Calculated properties

| crystal | symmetry | system | functional | remark | result |
|---|---|---|---|---|---|
| Mg₂CaAsP | #156 | - | r²SCAN | - | highest phonon frequency 363 cm-1; highest longitudinal phonon frequency at gamma 363 cm-1; mean phonon frequency 211 cm-1; Debye temperature of the mean phonon frequency 405 K; widest phonon gap 0 cm-1; zero point energy 39.3 meV/atom |
| PdTeI | #131 | - | r²SCAN | - | plasma energy 3.9 eV; root mean square Fermi speed 0.85 ×10⁶ m/s; states of both spins at Fermi level 0.25 per eV per atom; electron phonon coupling lambda 0.59; transport electron phonon coupling 0.95; phonon energy below which half of the transport coupling lies 6.1 meV |
| PNF₂ | #36 | - | r2SCAN+rVV10 and r2SCAN | - | largest shear thickness coupling k2 1.2 %; largest clamped film e31f 0.11 C/m²; largest harvesting figure 0.4 GPa |
| WMo2Se6 | P3m1 | holes | r2SCAN+SOC | The undoped crystal's own electrons and holes change the coefficient by 10 μV/K or more up to 10¹⁸ per cm³ at 900 K, and the second set's often at heavier doping and lower temperature too. Those values hang on the gap, and on giving electrons and holes the same relaxation time. r2SCAN usually makes a gap too narrow. HSE06 gives these bands a gap of 1.31 eV | Seebeck coefficient at 300 K (doping 1e+18 per cm³) 482 μV/K; Seebeck coefficient at 300 K (doping 1e+19 per cm³) 288 μV/K; Seebeck coefficient at 300 K (doping 1e+20 per cm³) 118 μV/K; Seebeck coefficient at 300 K (doping 1e+21 per cm³) 35 μV/K |